Computed values

HSE06 run on beta-gallium oxide (C2/m, no. 12), complex of a Zn substitutional on Ga and a Mg substitutional on Ga, charge -1, spin 1/2, on the Ga site with 4 O at a mean 1.84 Å and the Ga site with 6 O at a mean 2.00 Å, about C1 symmetry, nucleus: Ga with 4 O at 1.81 to 1.88 Å, 1.88 Å from the atom with the most spin (remark: the isotropic part lacks core polarization) finished: smallest-magnitude principal value of the ⁶⁹Ga hyperfine tensor = -75.6 MHz, ⁶⁹Ga A-tensor eigenvalue of intermediate magnitude = -77.7 MHz, ⁶⁹Ga principal hyperfine coupling constant (largest in magnitude) = -80.6 MHz